First-principles data

Q: What does r2SCAN+rVV10 give for ordered Mg0.5Hg0.5Br (R-3m)?
A: The mean Bader basin volume V_Bader of Mg is 5.7 Å³, the mean Bader basin volume V_Bader of Hg is 45.6 Å³ and the mean Bader basin volume V_Bader of Br is 37.4 Å³.

Task: estimate the r2SCAN+rVV10 result for Ta2MoS6 (C2/m).
Answer: mean Bader basin volume V_Bader of Ta 11.7 Å³, mean Bader basin volume V_Bader of Mo 13.2 Å³ and mean Bader basin volume V_Bader of S 23.3 Å³

Q: What does r2SCAN+U+rVV10 give for CsInVBr6 (P312)?
A: The mean Bader basin volume V_Bader of Cs is 39.4 Å³, the mean Bader basin volume V_Bader of In is 15.2 Å³, the mean Bader basin volume V_Bader of V is 12.2 Å³ and the mean Bader basin volume V_Bader of Br is 37.8 Å³.

Task: estimate the r2SCAN meta-GGA result for YScGeSe (R3m).
Answer: mean Bader basin volume V_Bader of Y 15.8 Å³, mean Bader basin volume V_Bader of Sc 11.8 Å³, mean Bader basin volume V_Bader of Ge 32.5 Å³ and mean Bader basin volume V_Bader of Se 31.9 Å³

Q: What does r2SCAN meta-GGA give for Ag2TiF6 (silver hexafluorotitanate) (P4_2/mnm)?
A: The mean Bader basin volume V_Bader of Ag is 20.4 Å³, the mean Bader basin volume V_Bader of Ti is 6.5 Å³ and the mean Bader basin volume V_Bader of F is 15.0 Å³.

Q: What does r2SCAN meta-GGA give for Ni2CoSe4 (C2/m)?
A: The mean Bader basin volume V_Bader of Ni is 10.7 Å³, the mean Bader basin volume V_Bader of Co is 10.5 Å³ and the mean Bader basin volume V_Bader of Se is 21.2 Å³.

Task: estimate the r2SCAN meta-GGA result for Sc3Zr2In (Pmc2_1).
Answer: mean Bader basin volume V_Bader of Sc 14.8 Å³, mean Bader basin volume V_Bader of Zr 31.0 Å³ and mean Bader basin volume V_Bader of In 34.6 Å³

Task: estimate the r2SCAN meta-GGA result for Ti2NiZn3 (P6/mmm).
Answer: mean Bader basin volume V_Bader of Ti 11.1 Å³, mean Bader basin volume V_Bader of Ni 15.7 Å³ and mean Bader basin volume V_Bader of Zn 15.7 Å³

Q: What does r2SCAN meta-GGA give for Nb6RuZn (Pm-3)?
A: The mean Bader basin volume V_Bader of Nb is 16.4 Å³, the mean Bader basin volume V_Bader of Ru is 21.2 Å³ and the mean Bader basin volume V_Bader of Zn is 16.5 Å³.

Q: What does r2SCAN+rVV10 give for K5CoO2S (P4/mmm)?
A: The mean Bader basin volume V_Bader of K is 22.4 Å³, the mean Bader basin volume V_Bader of Co is 34.7 Å³, the mean Bader basin volume V_Bader of O is 16.6 Å³ and the mean Bader basin volume V_Bader of S is 47.7 Å³.

Task: estimate the r2SCAN+rVV10 result for K3Ce2PuSe6 (C2/m).
Answer: mean Bader basin volume V_Bader of K 21.6 Å³, mean Bader basin volume V_Bader of Ce 21.5 Å³, mean Bader basin volume V_Bader of Pu 22.0 Å³ and mean Bader basin volume V_Bader of Se 39.8 Å³

Q: What does r2SCAN meta-GGA give for Hf6CuBi2 (P-62m)?
A: The mean Bader basin volume V_Bader of Hf is 18.7 Å³, the mean Bader basin volume V_Bader of Cu is 19.9 Å³ and the mean Bader basin volume V_Bader of Bi is 31.1 Å³.

Task: estimate the r2SCAN meta-GGA result for KVTeO5 (P2_1/c).
Answer: mean Bader basin volume V_Bader of K 18.4 Å³, mean Bader basin volume V_Bader of V 7.7 Å³, mean Bader basin volume V_Bader of Te 16.7 Å³ and mean Bader basin volume V_Bader of O 16.1 Å³

Q: What does r2SCAN+U+rVV10 give for Na2Mn2(C2O4)3·2H2O (P21/c)?
A: The mean Bader basin volume V_Bader of Na is 8.4 Å³, the mean Bader basin volume V_Bader of Mn is 10.4 Å³, the mean Bader basin volume V_Bader of H is 1.7 Å³, the mean Bader basin volume V_Bader of C is 5.2 Å³ and the mean Bader basin volume V_Bader of O is 16.8 Å³.

Q: What does r2SCAN meta-GGA give for LiCeF5 (I41/a)?
A: The mean Bader basin volume V_Bader of Li is 3.0 Å³, the mean Bader basin volume V_Bader of Ce is 14.1 Å³ and the mean Bader basin volume V_Bader of F is 13.7 Å³.

Task: estimate the r2SCAN+rVV10 result for C3H6N14O2 (P-1).
Answer: mean Bader basin volume V_Bader of C 5.8 Å³, mean Bader basin volume V_Bader of H 2.4 Å³, mean Bader basin volume V_Bader of O 15.3 Å³ and mean Bader basin volume V_Bader of N 12.2 Å³

Q: What does r2SCAN+rVV10 give for CH3LaO7S (P43)?
A: The mean Bader basin volume V_Bader of La is 17.7 Å³, the mean Bader basin volume V_Bader of H is 2.9 Å³, the mean Bader basin volume V_Bader of C is 6.3 Å³, the mean Bader basin volume V_Bader of S is 3.4 Å³ and the mean Bader basin volume V_Bader of O is 15.0 Å³.

Task: estimate the r2SCAN meta-GGA result for Sr3MgPtO6 (R-3c).
Answer: mean Bader basin volume V_Bader of Sr 16.0 Å³, mean Bader basin volume V_Bader of Mg 5.1 Å³, mean Bader basin volume V_Bader of Pt 12.0 Å³ and mean Bader basin volume V_Bader of O 14.0 Å³

Task: estimate the r2SCAN meta-GGA result for CoRh3Pt12 (P4/mmm).
Answer: mean Bader basin volume V_Bader of Co 9.7 Å³, mean Bader basin volume V_Bader of Rh 13.4 Å³ and mean Bader basin volume V_Bader of Pt 15.6 Å³

Task: estimate the r2SCAN meta-GGA result for MgNi2Ga5 (Immm).
Answer: mean Bader basin volume V_Bader of Mg 7.5 Å³, mean Bader basin volume V_Bader of Ni 17.5 Å³ and mean Bader basin volume V_Bader of Ga 16.3 Å³

Task: estimate the r2SCAN meta-GGA result for cubic double perovskite Sr2ZnMoO6.
Answer: mean Bader basin volume V_Bader of Sr 16.1 Å³, mean Bader basin volume V_Bader of Zn 8.1 Å³, mean Bader basin volume V_Bader of Mo 8.1 Å³ and mean Bader basin volume V_Bader of O 12.7 Å³

Task: estimate the r2SCAN+rVV10 result for LiPaSb2S6 (R3).
Answer: mean Bader basin volume V_Bader of Li 3.8 Å³, mean Bader basin volume V_Bader of Pa 18.9 Å³, mean Bader basin volume V_Bader of Sb 22.4 Å³ and mean Bader basin volume V_Bader of S 30.7 Å³

Q: What does r2SCAN+rVV10 give for C7H10B2O5 (P-1)?
A: The mean Bader basin volume V_Bader of C is 11.0 Å³, the mean Bader basin volume V_Bader of H is 4.7 Å³, the mean Bader basin volume V_Bader of B is 2.0 Å³ and the mean Bader basin volume V_Bader of O is 16.5 Å³.

Q: What does r2SCAN meta-GGA give for Ba2AuScO4 (P4/mmm)?
A: The mean Bader basin volume V_Bader of Ba is 24.4 Å³, the mean Bader basin volume V_Bader of Au is 31.1 Å³, the mean Bader basin volume V_Bader of Sc is 8.1 Å³ and the mean Bader basin volume V_Bader of O is 13.5 Å³.